Q: What does ωB97M-V/SMD//B3LYP-D4 with no outer waters give for aqueous [In(NH3)2(H2O)4]³⁺ (octahedral, singlet)?
A: The In-NH3 bond order (Wiberg) is 0.42, the WBI_min(In–OH2) is 0.29 and the maximum indium–water bond order (Wiberg) is 0.30.